Compound	Space group	Case	Method	Remark	Formation energy [eV]
TaW₂MoSe₈	Pmm2	neutral Taᵢ center, 24-atom cell, from the pure elements	GGA-PBE	doubtful: it includes the strain energy of another functional's geometry	4.16
BiTeCl	P6₃mc	neutral Liᵢ center, under -1% of biaxial strain in the (0001) plane (on the ordered crystal's own axes), 24-atom cell, from the pure elements	PBE+D3(BJ)	-	-0.98
CoNi₂Si₆	Immm	neutral Co_Ni center, 36-atom cell, from the pure elements	SevenNet-l3i5 (machine-learned potential)	-	-0.53
half-Heusler TiCoSb	-	neutral V_Co center, 24-atom cell, from the pure elements	GGA-PBE	-	2.22